Within r2SCAN with spin–orbit coupling, Ba2MnPoO6 (Fm-3m) is found to have an orbital moment per Mn atom (M ∥ c) of -0.019 μ_B and a local orbital moment on Mn for spin quantisation along the a axis of -0.018 μ_B.

Within r2SCAN with HSE06 band edges, Ho on Hf's site in monoclinic HfO2 (P21/c) (in the growth that favours it most) is found to have a formation energy (charge 0, Fermi level at VBM) of 1.82 eV and a formation energy (charge -1, Fermi level at VBM) of 2.59 eV.

Within r2SCAN+rVV10, Ba2OS (Pmn21) is found to have a root-mean-square displacement of barium atoms along a at 298 K of 0.104 Å, a square root of the b-axis mean-square displacement of Ba at 298 K of 0.100 Å, an rms displacement of Ba along c at 298 K of 0.115 Å, a root-mean-square displacement of oxygen atoms along a at 298 K of 0.116 Å, a square root of the b-axis mean-square displacement of O at 298 K of 0.118 Å and an rms displacement of O along c at 298 K of 0.141 Å.

Within HSE06 with spin–orbit coupling, Ge4SiS6 (Cc) is found to have an intrinsic carrier density at 900 K of 4.6e+14 cm⁻³.

Within r2SCAN+rVV10, Ir(111) in contact with ruthenium diboride-type RuB2(110) is found to have a Young's contact angle of 56 degrees.

Within r2SCAN, ordered BeSn0.5Ge0.5As2 (I-4) is found to have an rms vibrational amplitude of beryllium along a single axis at T = 0 K of 0.068 Å, an rms vibrational amplitude of tin along a single axis at T = 0 K of 0.036 Å, an rms vibrational amplitude of germanium along a single axis at T = 0 K of 0.040 Å and an rms vibrational amplitude of arsenic along a single axis at T = 0 K of 0.040 Å.

Within r2SCAN, InPt2Ti2 (P42/mnm) is found to have a principal component of the electric field gradient at the platinum site of -11.6 ×10²¹ V/m² and a ηQ(Pt) of 0.14.

Within r2SCAN, Al5Ir2Ba (Immm) is found to have a principal component of the electric field gradient at the iridium site of 6.57 ×10²¹ V/m² and a ηQ(Ir) of 0.21.

Mn2CrVSe6 (R3) was studied in r2SCAN, where its rms vibrational amplitude of manganese along a single axis at T = 0 K equals 0.046 Å, its rms vibrational amplitude of chromium along a single axis at T = 0 K equals 0.044 Å, its rms vibrational amplitude of vanadium along a single axis at T = 0 K equals 0.046 Å and its rms vibrational amplitude of selenium along a single axis at T = 0 K equals 0.043 Å.

Within r2SCAN with spin–orbit coupling, YCr4Al8 (I4/mmm) is found to have an orbital moment per Cr atom (M ∥ c) of -0.005 μ_B and a local orbital moment on Cr for spin quantisation along the a axis of -0.008 μ_B.

Within r2SCAN, Cu2CeLaO2Te2 (Pm) is found to have a mean Bader effective charge QB of La of 2.01 e, a mean Bader effective charge QB of Ce of 1.99 e, a mean Bader effective charge QB of Cu of 0.22 e, a mean Bader effective charge QB of O of -1.35 e and a mean Bader effective charge QB of Te of -0.87 e.

Within r2SCAN, BaAu4Al4 (P42/nmc) is found to have a magnitude of the Au quadrupole coupling constant of 221 MHz and a highest-frequency Au NQR line of 111 MHz.

BaB2Se6 (Cmce) was studied in r2SCAN with spin–orbit coupling, where its intrinsic σ/τ at 900 K equals 2.2e-05 ×10¹⁸ per Ω m s.

P63/mmc Nb2AlC(0001) on Pnma BiF3(010) was studied in r2SCAN+rVV10 with HSE06 band edges (remark: this method failed a lab check: a barrier's change between two metals on one substrate), where its electron barrier height equals 0.49 eV.

CuCa2Sr (P4/mmm) was studied in r2SCAN, where its ρλ product along the least favorable axis equals 57.7 ×10⁻¹⁶ Ω m².

Within r2SCAN with HSE06 band edges, a carbon dopant on a nitrogen site in Ga27As26N (P1) (defect formation energy minimized over growth conditions) is found to have a formation energy (charge 0, Fermi level at VBM) of 0.48 eV and a formation energy (charge -1, Fermi level at VBM) of 0.50 eV.

AlMnRh2 (P4/mmm) was studied in r2SCAN with spin–orbit coupling, where its orbital moment per Rh atom (M ∥ c) equals -0.003 μ_B, its orbital moment per Mn atom (M ∥ c) equals 0.020 μ_B, its local orbital moment on Rh for spin quantisation along the a axis equals 0.001 μ_B and its local orbital moment on Mn for spin quantisation along the a axis equals 0.021 μ_B.

Within r2SCAN, CoFe6 (R-3) is found to have a single-crystal elastic constant C15 of -29.1 GPa.

Interstitial H in InAl2Sb3 (Cc) was studied in DD-RSH-CAM, where its E(+/-) - E_VBM equals 0.63 eV and its E_CBM - E(+/-) equals 1.04 eV.

Within r2SCAN, PtIr2Mg3La3 (P-62m) is found to have a principal component of the electric field gradient at the iridium site of 16.4 ×10²¹ V/m², a ηQ(Ir) of 0.00, a magnitude of the Ir quadrupole coupling constant of 324 MHz and a highest-frequency Ir NQR line of 162 MHz.

Electrons in Pd3SrO4 (Pm-3n) was studied in HSE06 with spin–orbit coupling, where its thermoelectric power at 300 K and a carrier density of 1e+18 cm⁻³ equals -380 μV K⁻¹, its thermoelectric power at 300 K and a carrier density of 1e+19 cm⁻³ equals -206 μV K⁻¹ and its thermoelectric power at 300 K and a carrier density of 1e+20 cm⁻³ equals -66 μV K⁻¹.

The 193Ir Mössbauer spectrum of IrRuSrSi2 (I-4m2) was studied in r2SCAN, where its quadrupole splitting (QS) at the Ir site equals 2.71 mm/s, its principal component of the electric field gradient at the iridium site equals 17.6 ×10²¹ V/m² and its ηQ(Ir) equals 0.00.

Within r2SCAN with spin–orbit coupling, Pt6MnZr (P4/mmm) is found to have a magnetocrystalline anisotropy constant of -1.88 MJ/m³ and an E_MCA of -1.5 meV per magnetic atom.

Within r2SCAN with spin–orbit coupling, Ti4CoS8 (C2/m) is found to have a magnetocrystalline anisotropy constant of 0.11 MJ/m³ and an E_MCA of 0.15 meV per magnetic atom.